First-principles data

rev-vdW-DF2 run on S_Si in Ti₅Si₃(0001) (top surface layer, Si/Ti-terminated) (remark: this method missed its lab check on pure metals) finished: substitution energy of S for Si (S referenced to gas-phase H₂S minus H₂, Si to solid Si) = -2.27 eV